Computed values

When a F_O center in Na1 O4 Ti1 Y1 (P-421m) is calculated with the study of a defect in HSE06 (on r2SCAN+rVV10's structures), the dopant donor ionisation energy from the conduction-band edge calculated with HSE06 is 0.06 eV and the HSE06 energy separation between the deepest defect level and the nearest band edge is 0.06 eV.